Calculated properties

| crystal | symmetry | case | functional | remark | result |
|---|---|---|---|---|---|
| ZnCdSe2 | Pmn21 | - | B1WC | doubtful: the k-mesh, or the interpolation on it, may be too coarse | reflectance at 589 nm 22.87 %; refractive index at 589 nm 2.816; extinction coefficient at 589 nm 0.207 |
| cubic perovskite BaRuO3 | Pm-3m | - | DFT (PBEsol) | doubtful | reflectance at 589 nm 15.22 %; refractive index at 589 nm 2.141; extinction coefficient at 589 nm 0.485; refractive index at 193 nm 1.766; extinction coefficient at 193 nm 1.079 |
| orthorhombic Ge1 O4 Sc4 Sn1 | No. 65 | - | r2SCAN meta-GGA | - | reflectance at 589 nm 15.68 %; refractive index at 589 nm 1.851; extinction coefficient at 589 nm 0.808; refractive index at 193 nm 1.428; extinction coefficient at 193 nm 1.236 |
| monoclinic scandium zinc tin silicide Sc$_6$Zn$_6$Sn$_2$Si | No. 12 | - | r2SCAN meta-GGA | - | reflectance at 589 nm 50.13 %; refractive index at 589 nm 3.114; extinction coefficient at 589 nm 2.837; refractive index at 193 nm 1.191; extinction coefficient at 193 nm 2.420 |
| tetragonal Br1 Cl5 Cs2 Ni1 | No. 107 | substitutional I on the Cl site (site 1 of 2), dopant: I, 20% | r2SCAN meta-GGA | doubtful | reflectance at 589 nm 19.61 %; refractive index at 589 nm 1.648; extinction coefficient at 589 nm 1.090 |
| cubic intermetallic Li$_2$RhAl | No. 216 | - | r2SCAN meta-GGA | - | reflectance at 589 nm 68.58 %; refractive index at 589 nm 1.746 |
| hexagonal intermetallic Ta$_2$PtAl$_3$ | No. 194 | - | BEEF-vdW | - | reflectance at 589 nm 49.93 %; refractive index at 589 nm 3.682; extinction coefficient at 589 nm 2.738; refractive index at 193 nm 1.935; extinction coefficient at 193 nm 2.626 |
| orthorhombic intermetallic Cu$_2$NiIn | No. 63 | - | DFT (PBEsol) | doubtful: two programs disagree under PBEsol | reflectance at 589 nm 59.15 %; extinction coefficient at 589 nm 3.462 |
| cubic magnesium cadmium silicide MgCd$_7$Si$_4$ | No. 215 | - | DFT (PBEsol) | - | reflectance at 589 nm 60.27 %; extinction coefficient at 193 nm 1.953 |
| monoclinic Be1 Cu1 Se1 Te1 | No. 9 | - | r2SCAN meta-GGA | - | reflectance at 589 nm 7.762 %; refractive index at 589 nm 1.326; extinction coefficient at 589 nm 0.583; refractive index at 193 nm 2.251; extinction coefficient at 193 nm 1.837 |
| tetragonal intermetallic Zn$_4$Ag$_3$ | No. 139 | - | r2SCAN meta-GGA | - | reflectance at 589 nm 56.77 %; refractive index at 589 nm 1.837; extinction coefficient at 589 nm 2.992; refractive index at 193 nm 0.780; extinction coefficient at 193 nm 1.387 |
| cubic cadmium mercury sulfide Cd$_3$HgS$_4$ | No. 221 | - | r2SCAN+rVV10 | - | reflectance at 589 nm 27.59 %; refractive index at 589 nm 3.208; refractive index at 193 nm 1.487; extinction coefficient at 193 nm 1.859 |
| triclinic Al3 Ga1 S2 Se2 Te2 | No. 1 | - | DFT (PBEsol) | - | reflectance at 589 nm 26.45 %; refractive index at 589 nm 3.116; extinction coefficient at 589 nm 0.079; refractive index at 193 nm 1.927; extinction coefficient at 193 nm 2.113 |
| rhombohedral strontium osmium rhodium oxide Sr$_2$OsRhO$_6$ | No. 148 | - | DFT (PBEsol) | - | reflectance at 589 nm 43.94 %; refractive index at 589 nm 1.570; extinction coefficient at 589 nm 2.144; refractive index at 193 nm 1.964; extinction coefficient at 193 nm 1.117 |
| orthorhombic lanthanum platinum silicide LaPt$_4$Si | No. 65 | - | OFR2 | - | reflectance at 589 nm 60.28 %; refractive index at 589 nm 2.693; extinction coefficient at 589 nm 3.672; refractive index at 193 nm 1.798; extinction coefficient at 193 nm 1.625 |
| C15 NbCo$_2$ | No. 227 | substitutional vanadium on the Co site, site fraction 1/16 | DFT (PBEsol) | doubtful: two programs disagree under PBEsol | reflectance at 589 nm 55.72 %; extinction coefficient at 589 nm 3.344; extinction coefficient at 193 nm 2.366 |